Simulation summary

| crystal | space group | case | method | remark | result |
|---|---|---|---|---|---|
| monoclinic hafnium titanium nitride HfTiN2 | #12 | - | LDA | - | average DOS within approximately ±0.4 eV of the Fermi level 0.397 states/eV per atom |
| face-centered cubic Ag | - | - | r²SCAN+D3(BJ) | doubtful | average DOS within approximately ±0.4 eV of the Fermi level 0.249 states/eV per atom |
| orthorhombic indium aluminum phosphide In3AlP4 | #38 | - | PBE | - | a-axis length 4.130 Å; b 8.263 Å; lattice parameter c 11.69 Å; mass per unit volume 4.125 g/cm^3; mean distance to the closest neighbouring atom 2.480 Å; average nearest-neighbor distance around P (CN = 4) 2.531 Å |
| 2H-Se2W | - | - | PBE | - | average electron effective mass 0.45 m_e |
| MoTe2 | - | sheet, two layers, turned 180°, Te over Mo | rev-vdW-DF2 | - | ionization potential (IP) 5.01 eV |
| orthorhombic Li2Rb2SSe | #25 | 3 + 3 superlattice | r2SCAN | - | volume 25.0 Å^3/atom |
| BiSbSeTe2 | - | two-dimensional (2D) nanosheet, two layers, parallel, Te over Sb | r²SCAN+rVV10 | doubtful | CBM depth below vacuum 4.33 eV |
| BiSbSe3 | - | sheet, two layers, turned 180°, Se over Bi | LDA | doubtful | CBM depth below vacuum 5.36 eV |